Computed values

Ba2Pd6BiP [Pmmn] by r2SCAN -> plasma frequency 2.34 eV, rms Fermi velocity 3.15 ×10⁵ m/s, resistivity times mean free path 31.1 ×10⁻¹⁶ Ω m², lowest plasma frequency 1.47 eV, highest plasma frequency 3.02 eV, resistivity times mean free path along best axis 19.8 ×10⁻¹⁶ Ω m²
Co2GeSc2 [No. 15] by r2SCAN -> plasma frequency 2.23 eV, rms Fermi velocity 2.86 ×10⁵ m/s, resistivity times mean free path 30.5 ×10⁻¹⁶ Ω m², lowest plasma frequency 1.43 eV, highest plasma frequency 2.81 eV, resistivity times mean free path along best axis 20.3 ×10⁻¹⁶ Ω m²
AuNSr4 [No. 88] by r2SCAN -> plasma frequency 1.58 eV, rms Fermi velocity 2.89 ×10⁵ m/s, resistivity times mean free path 62.0 ×10⁻¹⁶ Ω m², lowest plasma frequency 1.22 eV, highest plasma frequency 1.73 eV, resistivity times mean free path along best axis 52.9 ×10⁻¹⁶ Ω m²
NiTe [No. 166] by r2SCAN+rVV10 -> plasma frequency 4.89 eV, rms Fermi velocity 5.29 ×10⁵ m/s, resistivity times mean free path 11.2 ×10⁻¹⁶ Ω m², lowest plasma frequency 3.96 eV, highest plasma frequency 5.29 eV, resistivity times mean free path along best axis 9.98 ×10⁻¹⁶ Ω m²